Computed values

Q: What does r2SCAN meta-GGA give for VO₂F (Cc) (remark: signs depend on the cell's orientation)?
A: The piezo constant e11 is 1.55 C/m², the piezo constant e12 is -1.88 C/m², the piezo constant e13 is -1.70 C/m², the piezo constant e15 is 1.56 C/m², the piezo constant e24 is 0.79 C/m² and the piezo constant e26 is -0.10 C/m².

Q: What does r²SCAN+U and HSE06 give for VS₃O₉ (Cc) (remark: signs depend on the cell's orientation)?
A: The piezo constant e31 is 0.29 C/m², the piezo constant e32 is 0.62 C/m², the piezo constant e33 is 0.27 C/m² and the piezo constant e35 is -0.08 C/m².

Task: estimate the r2SCAN meta-GGA result for Ca₄P₆N₁₂S (I4̄3m) (remark: signs depend on the cell's orientation).
Answer: piezo constant e14 1.05 C/m²

Q: What does r²SCAN+U and HSE06 give for CaVSi₂O₇ (C2) (remark: signs depend on the cell's orientation)?
A: The piezo constant e34 is -0.95 C/m² and the piezo constant e36 is 0.09 C/m².

Task: estimate the r²SCAN+rVV10 and r²SCAN result for In₃PS₃ (Pmn2₁) (remark: signs depend on the cell's orientation).
Answer: piezo constant e15 -0.13 C/m², piezo constant e24 -0.36 C/m², piezo constant e31 0.14 C/m², piezo constant e32 -0.14 C/m² and piezo constant e33 0.04 C/m²

Task: estimate the r2SCAN meta-GGA result for CuAsO₂ (C2) (remark: signs depend on the cell's orientation).
Answer: piezo constant e14 0.00 C/m², piezo constant e16 -0.02 C/m², piezo constant e21 0.54 C/m², piezo constant e22 0.69 C/m², piezo constant e23 0.32 C/m² and piezo constant e25 0.06 C/m²

Q: What does r²SCAN+rVV10 and r²SCAN give for γ-AgI (remark: signs depend on the cell's orientation)?
A: The piezo constant e14 is 0.23 C/m².

Q: What does r²SCAN+rVV10 and r²SCAN give for Ba₂SnSb₂ (Cmc2₁) (remark: signs depend on the cell's orientation)?
A: The piezo constant e15 is -0.27 C/m², the piezo constant e24 is -0.28 C/m², the piezo constant e31 is -0.24 C/m², the piezo constant e32 is -0.08 C/m² and the piezo constant e33 is 0.28 C/m².

Task: estimate the r2SCAN meta-GGA result for SrTiTeO₆ (P312) (remark: signs depend on the cell's orientation).
Answer: piezo constant e14 0.05 C/m² and piezo constant e22 -0.01 C/m²

Q: What does r2SCAN meta-GGA give for Zn₂SnGeN₄ (I4̄) (remark: signs depend on the cell's orientation)?
A: The piezo constant e14 is -0.49 C/m², the piezo constant e15 is -0.07 C/m², the piezo constant e31 is -0.07 C/m² and the piezo constant e36 is -0.43 C/m².

Task: estimate the r2SCAN meta-GGA result for svyatoslavite (CaAl₂Si₂O₈) (remark: signs depend on the cell's orientation).
Answer: piezo constant e14 0.04 C/m², piezo constant e16 -0.10 C/m², piezo constant e21 -0.25 C/m², piezo constant e22 0.24 C/m², piezo constant e23 0.01 C/m² and piezo constant e25 0.01 C/m²

Task: estimate the r2SCAN meta-GGA result for stannite Cu₂ZnGeS₄ (remark: signs depend on the cell's orientation).
Answer: piezo constant e14 -0.10 C/m² and piezo constant e36 -0.03 C/m²

Task: estimate the r2SCAN meta-GGA result for Sr₂(SO₃)(SO₄) (Cm) (remark: signs depend on the cell's orientation).
Answer: piezo constant e31 -0.06 C/m², piezo constant e32 -0.22 C/m², piezo constant e33 -0.19 C/m² and piezo constant e35 0.09 C/m²

Q: What does r²SCAN and HSE06 give for Li6Zr6HCl18 (P1) (remark: signs depend on the cell's orientation)?
A: The piezo constant e21 is -0.04 C/m², the piezo constant e22 is 0.07 C/m², the piezo constant e23 is -0.04 C/m², the piezo constant e24 is 0.03 C/m², the piezo constant e25 is -0.05 C/m² and the piezo constant e26 is 0.13 C/m².

Q: What does r2SCAN meta-GGA give for YAl₇N₈ (Cm) (remark: signs depend on the cell's orientation)?
A: The piezo constant e11 is 1.57 C/m², the piezo constant e12 is -0.60 C/m², the piezo constant e13 is -0.58 C/m², the piezo constant e15 is 0.06 C/m², the piezo constant e24 is 0.30 C/m² and the piezo constant e26 is -0.38 C/m².

Task: estimate the r2SCAN meta-GGA result for Cd₂Si₂As₃P (C2) (remark: signs depend on the cell's orientation).
Answer: piezo constant e34 -0.05 C/m² and piezo constant e36 -0.12 C/m²

Task: estimate the r²SCAN+rVV10 and r²SCAN result for AgAuAl₂Te₄ (I4̄) (remark: signs depend on the cell's orientation).
Answer: piezo constant e14 0.18 C/m², piezo constant e15 -0.02 C/m², piezo constant e31 0.02 C/m² and piezo constant e36 -0.02 C/m²

Task: estimate the r2SCAN meta-GGA result for AuAsOS (P2₁) (remark: signs depend on the cell's orientation).
Answer: piezo constant e34 -0.03 C/m² and piezo constant e36 0.08 C/m²

Task: estimate the r2SCAN meta-GGA result for sillenite-type Bi₁₂TiO₂₀ (remark: signs depend on the cell's orientation).
Answer: piezo constant e14 1.25 C/m²

Task: estimate the r2SCAN meta-GGA result for hexagonal LiCdBO₃ (remark: signs depend on the cell's orientation).
Answer: piezo constant e11 0.04 C/m² and piezo constant e22 -0.51 C/m²

Q: What does r2SCAN meta-GGA give for CaLa₂S₄ (I4̄2d) (remark: signs depend on the cell's orientation)?
A: The piezo constant e14 is -0.34 C/m² and the piezo constant e36 is -0.43 C/m².

Task: estimate the r2SCAN meta-GGA result for AgPtPS2 (Cmc21) (remark: signs depend on the cell's orientation).
Answer: piezo constant e15 0.26 C/m², piezo constant e24 0.29 C/m², piezo constant e31 0.33 C/m², piezo constant e32 -0.14 C/m² and piezo constant e33 -0.37 C/m²

Task: estimate the r2SCAN meta-GGA result for BaB4O7 (Pmn21) (remark: signs depend on the cell's orientation).
Answer: piezo constant e15 -0.19 C/m², piezo constant e24 -0.09 C/m², piezo constant e31 -0.43 C/m², piezo constant e32 -0.72 C/m² and piezo constant e33 0.41 C/m²

Task: estimate the r2SCAN meta-GGA result for Na₃SbO₃ (I4̄3m) (remark: signs depend on the cell's orientation).
Answer: piezo constant e14 -0.04 C/m²

Q: What does r²SCAN+rVV10 and r²SCAN give for SeF (P1) (remark: signs depend on the cell's orientation)?
A: The piezo constant e31 is -0.15 C/m², the piezo constant e32 is -0.04 C/m², the piezo constant e33 is -0.54 C/m², the piezo constant e34 is 0.02 C/m², the piezo constant e35 is 0.07 C/m² and the piezo constant e36 is 0.03 C/m².

Q: What does r²SCAN+rVV10 and r²SCAN give for Na(CH₄ON₂)Cl·H₂O (C2) (remark: signs depend on the cell's orientation)?
A: The piezo constant e34 is 0.02 C/m² and the piezo constant e36 is 0.04 C/m².

Task: estimate the r2SCAN meta-GGA result for SrLaMgTaO₆ (Pc) (remark: signs depend on the cell's orientation).
Answer: piezo constant e11 -0.27 C/m², piezo constant e12 -0.01 C/m², piezo constant e13 -0.02 C/m², piezo constant e15 0.16 C/m², piezo constant e24 -0.26 C/m² and piezo constant e26 -0.13 C/m²

Task: estimate the r²SCAN+U result for LiInMo₃O₈ (P3m1) (remark: signs depend on the cell's orientation).
Answer: piezo constant e15 -0.50 C/m², piezo constant e22 0.17 C/m², piezo constant e31 -0.34 C/m² and piezo constant e33 -0.09 C/m²

Task: estimate the r2SCAN meta-GGA result for Ba₂Lu₂O₅ (Ima2) (remark: signs depend on the cell's orientation).
Answer: piezo constant e15 -0.22 C/m², piezo constant e24 -0.07 C/m², piezo constant e31 -0.83 C/m², piezo constant e32 -0.25 C/m² and piezo constant e33 0.13 C/m²

Task: estimate the r2SCAN meta-GGA result for CaBi₂SnO₆ (R3) (remark: signs depend on the cell's orientation).
Answer: piezo constant e11 -1.19 C/m², piezo constant e14 -1.23 C/m², piezo constant e15 -2.26 C/m², piezo constant e22 -2.14 C/m², piezo constant e31 -2.72 C/m² and piezo constant e33 -2.17 C/m²

Task: estimate the r²SCAN+rVV10 and r²SCAN result for BOS (P1) (remark: signs depend on the cell's orientation).
Answer: piezo constant e21 -0.07 C/m², piezo constant e22 0.12 C/m², piezo constant e23 -0.09 C/m², piezo constant e24 0.10 C/m², piezo constant e25 0.01 C/m² and piezo constant e26 0.01 C/m²

Task: estimate the r²SCAN+rVV10 and r²SCAN result for WSe2 (P-6m2) (remark: signs depend on the cell's orientation).
Answer: piezo constant e22 0.17 C/m²